Computed values

| formula | case | theory | H-F distance (bond that the reaction forms) [Å] | H-F Mayer bond order (bond that the reaction forms) |
|---|---|---|---|---|
| pre-reaction complex of the gas-phase protolysis TaF5 + CH3CH2OH → Ta(CH3CH2O)F4 + HF | singlet | ωB97X-D3(BJ) | 2.35 | 0.00 |
| pre-reaction complex of the gas-phase protolysis RhF6 + H2O2 → Rh(OOH)F5 + HF | quartet | ωB97X-D3(BJ) | 1.28 | 0.32 |
| pre-reaction complex of the gas-phase protolysis Mo(OH)3F3 + H2O → Mo(OH)4F2 + HF | singlet | ωB97X-D3(BJ) | 1.94 | 0.03 |
| post-reaction complex of the gas-phase protolysis W(CH3O)2F4 + CH3OH → W(CH3O)3F3 + HF | singlet | ωB97X-D3(BJ) | 0.95 | 0.91 |